Calculated properties

HSE06 gives the (100) surface plane of PtCu3 (I4/mmm, No. 139) (t_film = 5.6 Å) (remark: doubtful: it includes the strain energy of another functional's geometry) a surface energy σ of 1.59 J/m².